First-principles data

DFT (r2SCAN) gives CuAu-ordered AlGaAs2 [P-4m2] (+0.5% uniaxial strain along [100]) an energy relative to the unstrained cell of 0.211 meV/atom and a uniaxial stress, positive in tension of 0.593 GPa.
PET-OMat-S (machine-learned potential) gives CrWB2 [#38] (+1.2% biaxial strain parallel to (100)) an energy relative to the unstrained cell of 4.403 meV/atom and a mean in-plane stress, positive in tension of 6.223 GPa.
Stillinger-Weber (force field) predicts that zincblende zinc monosulfide (uniaxially strained by +1.5% along [111], zero transverse strain) has an energy relative to the unstrained cell of 1.408 meV/atom and a uniaxial stress, positive in tension of 1.527 GPa.
PET-OMAD-S (machine-learned potential) gives CoN (cobalt mononitride) [#216] (-3.6% axial strain in the [111] direction) an energy relative to the unstrained cell of 4.761 meV/atom and a uniaxial stress, positive in tension of -4.980 GPa.
RPBE gives ordered In0.5Al0.5Sb [#156] (+1% biaxial strain parallel to (0001)) an energy relative to the unstrained cell of 1.884 meV/atom and a mean in-plane stress, positive in tension of 0.855 GPa.
PET-OMAD-S (machine-learned potential) gives ordered CdSe0.75S0.25 [#221] (+2% biaxial strain in (001), no Poisson relaxation) an energy relative to the unstrained cell of 8.685 meV/atom and a mean in-plane stress, positive in tension of 2.943 GPa.
PET-OMat-S (machine-learned potential) predicts that FeB-type MnB [Pnma] (+1% uniaxial strain along [100]) has an energy relative to the unstrained cell of 0.792 meV/atom and a uniaxial stress, positive in tension of 2.999 GPa.
DFT (r2SCAN) predicts that glaserite-type K3NaSe2O8 (+3% axial strain in the [1-100] direction) has an energy relative to the unstrained cell of 2.199 meV/atom and a uniaxial stress, positive in tension of 1.455 GPa.
MEAM (force field) gives FeCoNi2 [#25] (+2.4% biaxial strain in (100), no Poisson relaxation) an energy relative to the unstrained cell of 16.64 meV/atom and a mean in-plane stress, positive in tension of 9.316 GPa.
DFT (PBEsol) gives HfZr3O8 [Amm2] (+0.5% biaxial strain in the (010) plane) an energy relative to the unstrained cell of 0.361 meV/atom and a mean in-plane stress, positive in tension of 1.419 GPa.
DFT (r2SCAN) predicts that Na2ZnBr4 [#62] (-2.25% biaxial strain in (001), no Poisson relaxation) has an energy relative to the unstrained cell of 3.773 meV/atom and a mean in-plane stress, positive in tension of -0.850 GPa.
PBE+D3(BJ) gives BeZnSeTe [Pmm2] (+1.2% biaxial strain in the (100) plane) an energy relative to the unstrained cell of 1.255 meV/atom and a mean in-plane stress, positive in tension of 0.807 GPa.